First-principles data

Task: estimate the r2SCAN result for Cl on C's site at the Si core of the Frank partial of vacancy type in SiC (space group P63mc) (4H polytype, Burgers vector 1/4[0001], line along ⟨11-20⟩, fault plane (0001), lowest core structure found, one defect per 12.3 Å of line) (remark: this method missed its lab check in Si).
Answer: binding energy to the dislocation (positive = attractive) for a mid-gap Fermi level, charge state +1 at the core and +3 in the bulk 3.21 eV, defect–dislocation binding energy for q = +3, positive for attraction 1.81 eV and defect–dislocation binding energy for q = +1, positive for attraction 3.77 eV

Task: estimate the r2SCAN result for rhenium replacing silicon at the Shockley partial of 90° character in Si (space group Fd3̄m) (Burgers vector 1/6⟨112⟩, line along ⟨110⟩, glide plane (111), core structure: glide set, with the single-period reconstruction, one defect per 15.4 Å of line) (remark: this method missed its lab check).
Answer: defect–dislocation binding energy for q = -1, positive for attraction 1.09 eV and defect–dislocation binding energy for q = 0, positive for attraction 1.24 eV